First-principles data

Crystal; System; Theory; Shortest bond length between an F atom of the adsorbate and an Ru atom of the surface [angstrom]; Shortest H···O hydrogen-bond distance (adsorbate F-H donor) [angstrom]; Largest change in F-H bond length on adsorption [angstrom]
HF on a (2×2)-O overlayer at hcp hollows on Ru(0001), θ_O = 1/4 ML; molecular adsorption, coverage 0.99 nm⁻²; r2SCAN+rVV10; 2.40; 1.83; 0.030